Computed values

## SiO₂(101) (α-cristobalite, 4.9 single silanols/nm²), band of the Si-O stretch of OH bonded to Hf and Si (mixed with the motion of the slab's own bonds; one mode per cell) at the reacting site after the step Hf-O-H* + SiH3(NiPr2) → Hf-O-SiH3* + HNiPr2 (earlier: HfCl4 binds at O-H and loses Cl as HCl, then H2O replaces the grafted group's Cl with OH, releasing HCl (three times)), 1.6 nm² cell
r2SCAN+rVV10 results
remark: the product may have lower forms
mean length of the stretching bonds: 1.669 Å
Cartesian force constant between the bond's two atoms (along the bond): 19.9 eV/Å²
share of the named motion in the band: 59 %

## H-terminated Si(100)-(2×1) (one H per dimer atom), band of the Si-H stretch of SiH bonded to three Si (4 modes per cell) at the reacting site before the step Si-H* + SiCl4 → Si-SiCl3* + HCl, 1.2 nm² cell
DFT (PBEsol) results
mean length of the stretching bonds: 1.506 Å

## amorphous Si₃N₄ with 4.3 NH₂/nm² and 4.3 NH/nm², band of the antisymmetric N-H stretch of NH2 bonded to Si (the higher in wavenumber of 2 such; one mode per cell), 1.2 nm² cell
rev-vdW-DF2 results
remark: one small patch, and a learned potential made the glass
mean length of the stretching bonds: 1.020 Å

## clean Si0.5Ge0.5(001)-2×1, band of the antisymmetric As-H stretch of AsH2 bonded to Si (one mode per cell) at the reacting site after the step AsH3(g) → AsH2* + H* (at the two atoms of one dimer (bare Si and bare Si)), 2.5 nm² cell
r2SCAN+rVV10 results
remark: the product may have lower forms
mean length of the stretching bonds: 1.525 Å
Cartesian force constant between the bond's two atoms (along the bond): 16.4 eV/Å²